First-principles data

| Compound | System | Method | Remark | Result |
|---|---|---|---|---|
| AlMe2Cl adsorbed on InP(100)-(2×2), ending in P dimers with one H each | coverage 0.72 per nm², intact | ωB97M-V//r2SCAN+rVV10 | not checked against measurements; counts from the monomer, though the vapour can be largely dimers; at best metastable, as a reacted form is lower in r2SCAN+rVV10 | adsorption energy (negative if bound) -1.44 eV |
| adsorbed Co(CO)3(NO) on CoSi(100) (mixed Co/Si termination, Cl precoverage 6.8 nm⁻²) | 1.17 nm² cell | rev-vdW-DF2 | this method missed its lab check on clean surfaces; the surface itself rearranges; a bond is so stretched that an adsorbate may be little more than its pieces; the layer rearranges into a higher form than its reference, and a lower one may exist | adsorption energy E_ads (negative = bound) -1.35 eV |
| distorted cubic TaN(100), bare, with adsorbed SO2 | coverage 0.65 per nm², intact | r2SCAN+rVV10 | this method missed its lab check; distant slab atoms move, so it may depend on the cell's size; the thin slab distorts; the surface is metastable, as it has a lower form | adsorption energy (negative if bound) -3.87 eV |
| HfCl4 on am-HfO2 with a surface OH concentration of 6.7×10¹⁴ cm⁻² | coverage 0.84 per nm², intact | r2SCAN+rVV10 | not checked against measurements; one small patch, and a learned potential made the glass | adsorption energy (negative if bound) -2.85 eV |
| Hacac on Mo(321) | Hacac: acetylacetone (enol) | optB88-vdW//rev-vdW-DF2 | the same calculation in rev-vdW-DF2 missed its lab check | adsorption energy E_ads (negative = bound) -2.92 eV; E_f [CH4(g)/H2O(g)/H2(g) reference] 2.31 eV |
| Zr(NMe2)4 adsorbed on α-cristobalite SiO2(101) with 4.9 single silanols per nm² | coverage 0.61 per nm², intact | r2SCAN+rVV10 | this method missed its lab check; at best metastable, as a reacted form is lower in r2SCAN+rVV10 | adsorption energy (negative if bound) -1.22 eV |
| HCl adsorbed on the SiCl-precovered Si-terminated CoSi2(111) surface (5.4 SiCl/nm²) | 1.12 nm² cell | RPBE//rev-vdW-DF2 | the same calculation in rev-vdW-DF2 missed its lab check on clean surfaces | adsorption energy E_ads (negative = bound) 0.11 eV; change in E_ads with respect to the pristine surface (positive = less strongly bound) 0.11 eV |
| benzene adsorbed on hydroxylated α-Al2O3(0001), with 15.3 bridging OH per nm² | coverage 0.73 per nm², intact | rev-vdW-DF2//r2SCAN+rVV10 | not checked against measurements | adsorption energy (negative if bound) -0.42 eV |